Calculated properties

compound; space group; method; result
Sr2MgSbAs; Cmc21; r2SCAN+rVV10; electron effective mass 0.36 m_e
orthorhombic Mg-Zr-Sn compound Mg14ZrSn; No. 38; r²SCAN; "average Bader charge of Mg 0.45 e; average Bader charge of Zr -3.50 e; average Bader charge of Sn -2.64 e"